Zr2SnO6 (P-31m) / B3LYP, of the electrons alone, at long wavelengths / birefringence: 0.178 / refraction index: 2.096
stillwellite-type BaBAsO5 / HSE06, of the electrons alone, at long wavelengths / birefringence: 0.034 / refraction index: 1.683
Mg4Nb2O9 (P2_1/c) / HSE06, of the electrons alone, at long wavelengths / birefringence: 0.058 / refraction index: 1.991
YSc(BO3)2 (R-3) / r2SCAN, of the electrons alone, at long wavelengths / birefringence: 0.086 / refraction index: 1.841
forsterite (Mg2SiO4) (Pnma) / r2SCAN+U, of the electrons alone, at long wavelengths / birefringence: 0.032 / refraction index: 1.651; vs measured: size of the birefringence 0.035 (forsterite, at 589 nm), refractive index 1.65 (orthorhombic, at 589 nm)
CuAu-ordered InGaSb2 / HSEsol, of the electrons alone, at long wavelengths / birefringence: 0.005 / refraction index: 3.785
Er2(SO4)3 (Pbcn) / HSE06, of the electrons alone, at long wavelengths / birefringence: 0.010 / refraction index: 1.520
RbHg2Br5 (P21/m) / r2SCAN, of the electrons alone, at long wavelengths / birefringence: 0.221 / refraction index: 1.982